{"compound": "amorphous SiO2 with 4.1 OH/nm²", "system": "butanethiol adsorbed, simulation cell cross-section 1.45 nm²", "method": "transition-state theory on ωB97M-V//r²SCAN+rVV10", "remark": "not checked against measurements; one patch of a glass that a learned potential made; the slab has a lower form", "Arrhenius activation energy of molecular desorption (250 °C) [eV]": 0.82, "log10 of the rate constant of molecular desorption in s⁻¹ (150 °C)": 7.6, "log10 of the rate constant of molecular desorption in s⁻¹ (250 °C)": 9.5, "log10 of the rate constant of molecular desorption in s⁻¹ (350 °C)": 10.8, "log10 of the rate constant of molecular desorption in s⁻¹ (450 °C)": 11.7}
{"compound": "amorphous HfO2 with 6.7 OH/nm²", "system": "HfCl4 adsorbed on a full inhibitor layer of butylphosphonic acid (bound by BuPO3H2 + OH* → PC4H10O3* + H2O; 3.3 per nm²), simulation cell cross-section 1.19 nm²", "method": "transition-state theory on HSE06-D3(BJ)//r²SCAN+rVV10", "remark": "not checked against measurements; it binds more strongly between the inhibitors; one patch of a glass that a learned potential made; rates may be too high at low temperature; with estimated vibrations", "Arrhenius activation energy of molecular desorption (250 °C) [eV]": 1.29, "log10 of the rate constant of molecular desorption in s⁻¹ (150 °C)": 2.0, "log10 of the rate constant of molecular desorption in s⁻¹ (250 °C)": 5.0, "log10 of the rate constant of molecular desorption in s⁻¹ (350 °C)": 7.0}
{"compound": "clean W(110) surface", "system": "MoCl5 adsorbed on a full inhibitor layer of acetic acid (bound by AcOH → C2H3O2* + ½ H2; 7.4 per nm²), simulation cell cross-section 1.48 nm²", "method": "transition-state theory on r²SCAN+rVV10", "remark": "not checked against measurements; each molecule is taken to wait as the bound ion; the adsorbed precursor is ionized, so this holds only at about one per cell; with estimated vibrations", "Arrhenius activation energy of molecular desorption (400 °C) [eV]": 1.69, "log10 of the prefactor of molecular desorption in s⁻¹ (400 °C)": 16.8, "log10 of the rate constant of molecular desorption in s⁻¹ (250 °C)": 0.5, "log10 of the rate constant of molecular desorption in s⁻¹ (400 °C)": 4.2, "log10 of the rate constant of molecular desorption in s⁻¹ (550 °C)": 6.5}
{"compound": "clean Mo(110) surface", "system": "H2 adsorbed on a full inhibitor layer of hexanethiol (bound by HexSH → C6H13* + S* + ½ H2; 2.6 per nm²), simulation cell cross-section 1.54 nm²", "method": "transition-state theory on rev-vdW-DF2//r²SCAN+rVV10", "remark": "r2SCAN+rVV10 missed its lab check on layers' densities and losses", "Arrhenius activation energy of molecular desorption (250 °C) [eV]": 0.00, "log10 of the rate constant of molecular desorption in s⁻¹ (150 °C)": 12.3, "log10 of the rate constant of molecular desorption in s⁻¹ (250 °C)": 12.3, "log10 of the rate constant of molecular desorption in s⁻¹ (350 °C)": 12.3, "log10 of the rate constant of molecular desorption in s⁻¹ (450 °C)": 12.3}
{"compound": "clean Ru(0001) surface", "system": "HfCl4 adsorbed on a full inhibitor layer of C6H6 (bound by C6H6 → C6H6*; 2.5 per nm²), simulation cell cross-section 1.57 nm²", "method": "transition-state theory on optB88-vdW//r²SCAN+rVV10", "remark": "not checked against measurements; with estimated vibrations", "Arrhenius activation energy of molecular desorption (250 °C) [eV]": 0.49, "log10 of the rate constant of molecular desorption in s⁻¹ (150 °C)": 10.6, "log10 of the rate constant of molecular desorption in s⁻¹ (250 °C)": 11.8, "log10 of the rate constant of molecular desorption in s⁻¹ (350 °C)": 12.5}
{"compound": "NH2/NH-terminated amorphous Si3N4 (4.3 NH2/nm², 4.3 NH/nm²)", "system": "dicarbonyl(cyclopentadienyl)cobalt adsorbed, simulation cell cross-section 1.16 nm²", "method": "transition-state theory on ωB97M-V//r²SCAN+rVV10", "remark": "not checked against measurements; one patch of a glass that a learned potential made; the slab has a lower form", "Arrhenius activation energy of molecular desorption (250 °C) [eV]": 0.66, "log10 of the rate constant of molecular desorption in s⁻¹ (150 °C)": 9.1, "log10 of the rate constant of molecular desorption in s⁻¹ (250 °C)": 10.7, "log10 of the rate constant of molecular desorption in s⁻¹ (350 °C)": 11.7, "log10 of the rate constant of molecular desorption in s⁻¹ (450 °C)": 12.4}
{"compound": "amorphous Al2O3 with 7.2 OH/nm²", "system": "MoCl5 adsorbed on a full inhibitor layer of bis(dimethylamino)dimethylsilane (bound by SiMe2(NMe2)2 + H* → SiC4H12N* + C2H7N; 1.8 per nm²), simulation cell cross-section 1.11 nm²", "method": "transition-state theory on optB88-vdW//r²SCAN+rVV10", "remark": "not checked against measurements; it binds more strongly between the inhibitors; one patch of a glass that a learned potential made; the slab has a lower form; with estimated vibrations", "Arrhenius activation energy of molecular desorption (400 °C) [eV]": 0.69, "log10 of the rate constant of molecular desorption in s⁻¹ (250 °C)": 9.9, "log10 of the rate constant of molecular desorption in s⁻¹ (400 °C)": 11.4, "log10 of the rate constant of molecular desorption in s⁻¹ (550 °C)": 12.3}
{"compound": "amorphous TiO2 with 4.1 OH per nm²", "system": "tricarbonyl(trimethylenemethane)ruthenium adsorbed on a full inhibitor layer of ethanol (bound by EtOH + OH* → C2H5O* + H2O; 4.1 per nm²), 1.46 nm² cell", "method": "transition-state theory on optB88-vdW//r²SCAN+rVV10", "remark": "not checked against measurements; one patch of a glass that a learned potential made; with estimated vibrations", "Arrhenius activation energy of molecular desorption (250 °C) [eV]": 0.73, "log10 of the rate constant of molecular desorption in s⁻¹ (150 °C)": 8.8, "log10 of the rate constant of molecular desorption in s⁻¹ (250 °C)": 10.5, "log10 of the rate constant of molecular desorption in s⁻¹ (350 °C)": 11.6}
{"compound": "clean Cu(111) surface", "system": "H2O adsorbed on a full inhibitor layer of pivalic acid (bound by tBuCOOH → C5H9O2* + ½ H2; 3.4 per nm²), simulation cell cross-section 1.48 nm²", "method": "transition-state theory on optB88-vdW//r²SCAN+rVV10", "remark": "r2SCAN+rVV10 missed its lab check on layers' densities and losses", "Arrhenius activation energy of molecular desorption (250 °C) [eV]": 0.93, "log10 of the rate constant of molecular desorption in s⁻¹ (150 °C)": 5.6, "log10 of the rate constant of molecular desorption in s⁻¹ (250 °C)": 7.7, "log10 of the rate constant of molecular desorption in s⁻¹ (350 °C)": 9.2, "log10 of the rate constant of molecular desorption in s⁻¹ (450 °C)": 10.2}
{"compound": "pristine TiN(100)", "system": "WF6 adsorbed on a full inhibitor layer of acetylacetone (enol) (bound by Hacac → C5H7O2* + ½ H2; 3.4 per nm²), less one molecule per cell,, simulation cell cross-section 1.78 nm²", "method": "transition-state theory on r²SCAN+rVV10", "remark": "not checked against measurements; it binds more strongly between the inhibitors; its electronic state is in doubt; the adsorbed precursor is ionized, so this holds only at about one per cell; with estimated vibrations", "Arrhenius activation energy of molecular desorption (400 °C) [eV]": 1.12, "log10 of the prefactor of molecular desorption in s⁻¹ (400 °C)": 15.5, "log10 of the rate constant of molecular desorption in s⁻¹ (250 °C)": 4.7, "log10 of the rate constant of molecular desorption in s⁻¹ (400 °C)": 7.1, "log10 of the rate constant of molecular desorption in s⁻¹ (550 °C)": 8.6}
{"compound": "hydroxylated (-111) surface of monoclinic ZrO2, with 4.5 bridging OH groups per nm²", "system": "tricarbonyl(2,3-dimethylbutadiene)ruthenium adsorbed, simulation cell cross-section 1.33 nm²", "method": "transition-state theory on ωB97M-V//r²SCAN+rVV10", "remark": "not checked against measurements", "Arrhenius activation energy of molecular desorption (250 °C) [eV]": 0.92, "log10 of the rate constant of molecular desorption in s⁻¹ (150 °C)": 7.0, "log10 of the rate constant of molecular desorption in s⁻¹ (250 °C)": 9.2, "log10 of the rate constant of molecular desorption in s⁻¹ (350 °C)": 10.6, "log10 of the rate constant of molecular desorption in s⁻¹ (450 °C)": 11.5}